DFT results

selenium tetrafluoride (P21) (at a pressure of 0.5 GPa) was studied in rev-vdW-DF2, where its computed E_g equals 4.41 eV.
LiScC (F-43m) (-2% uniaxial strain along [111]) was studied in HSE, where its computed E_g (direct) equals 1.673 eV.
Within WC, MgZn3S2Te2 (C2) (-1.6% uniaxial strain along [100]) is found to have a computed E_g (direct) of 1.462 eV.
Within DD-PBE0, MgK2H3F (Immm) (ε_biax = +2% in the (001) plane) is found to have a computed E_g of 6.33 eV.